DFT results

## BeBrF (No. 19)
HSE06 results
calculated electronic band gap: 6.7 eV